Computed values

Compound, Space group, Case, Method, Remark, Result
In2AuPd, -, "(110) surface slab, around 12 angstroms thick, outermost indium swapped out for copper", PBEsol, -, average nearest-neighbor distance 2.624 Å; vertical distance between the top and bottom atoms 9.243 Å; minimum distance d_min from a substitution site to any atom in the rest of the slab 2.583 Å
Na4RbI5, C2/m, "(0 1 0) face, film 9.3 angstroms in thickness", HSE06, -, average nearest-neighbor distance 3.137 Å; film thickness (nucleus to nucleus) 7.685 Å; separation of the closest pair of atoms 3.011 Å
CoU, I2_13, "(1 1 0) face, film 8.8 angstroms in thickness", PBEsol, -, average nearest-neighbor distance 2.541 Å; film thickness (nucleus to nucleus) 7.027 Å; separation of the closest pair of atoms 2.520 Å
Pt2ZrSe5Te, Cm, "two-dimensional crystal, 1L", HSE06+D3, -, average nearest-neighbor distance 2.532 Å; vertical distance between the top and bottom atoms 3.177 Å; a 6.346 Å; unit-cell parameter b 11.01 Å
Ni4Pd, I4/mmm, "(1 1 0) face, film 9.0 angstroms in thickness", PBEsol, -, average nearest-neighbor distance 2.408 Å; film thickness (nucleus to nucleus) 7.647 Å; separation of the closest pair of atoms 2.342 Å
Bi2AsS, R-3m, "(11-20) face, film 4.0 angstroms in thickness", r2SCAN, -, average nearest-neighbor distance 2.735 Å; film thickness (nucleus to nucleus) 2.346 Å; separation of the closest pair of atoms 2.728 Å
orthorhombic SnCdO3, -, "(1 0 0) face, film 8.4 angstroms in thickness", HSE06, -, average nearest-neighbor distance 2.048 Å; film thickness (nucleus to nucleus) 7.676 Å; separation of the closest pair of atoms 1.963 Å
CuCaSb, P6_3/mmc, "(11-20) face, film 6.6 angstroms in thickness", r2SCAN, -, average nearest-neighbor distance 2.697 Å; film thickness (nucleus to nucleus) 4.817 Å; separation of the closest pair of atoms 2.478 Å
SnSe2, R-3m, "two-dimensional crystal, 3 ML", HSE06+D3, -, average nearest-neighbor distance 2.699 Å; vertical distance between the top and bottom atoms 16.11 Å; average interlayer spacing 6.495 Å
Ti3Te2, I4/mmm, "sheet, 2 layers", r²SCAN+D3(BJ), -, average nearest-neighbor distance 2.806 Å; vertical distance between the top and bottom atoms 14.45 Å; average interlayer spacing 8.780 Å
Cu2NiCo2, I4mm, "(1 1 0) face, film 3.5 angstroms in thickness", PBEsol, -, average nearest-neighbor distance 2.339 Å; film thickness (nucleus to nucleus) 1.777 Å; separation of the closest pair of atoms 2.222 Å
Ir2Si, Pnma, "(1 0 0) face, film 10.5 angstroms in thickness", r2SCAN, -, average nearest-neighbor distance 2.405 Å; film thickness (nucleus to nucleus) 9.463 Å; separation of the closest pair of atoms 2.306 Å
GaB2As2Sb, Imm2, "(100) surface, 5.3 Å film", r2SCAN, -, average nearest-neighbor distance 2.167 Å; film thickness (nucleus to nucleus) 4.506 Å; separation of the closest pair of atoms 2.049 Å
Fe2CaSiP, -, "(100) surface slab, around 8 angstroms thick, outermost calcium swapped out for yttrium", PBEsol, doubtful, average nearest-neighbor distance 2.319 Å; vertical distance between the top and bottom atoms 6.211 Å; minimum distance d_min from a substitution site to any atom in the rest of the slab 2.928 Å
Sn2IrRhBa, I-4m2, "(1 0 0) face, film 4.4 angstroms in thickness", r2SCAN, -, average nearest-neighbor distance 2.733 Å; film thickness (nucleus to nucleus) 3.518 Å; separation of the closest pair of atoms 2.621 Å
Pt2B, Pnnm, "(0 1 0) face, film 13.9 angstroms in thickness", r2SCAN, -, average nearest-neighbor distance 2.130 Å; film thickness (nucleus to nucleus) 12.86 Å; separation of the closest pair of atoms 2.082 Å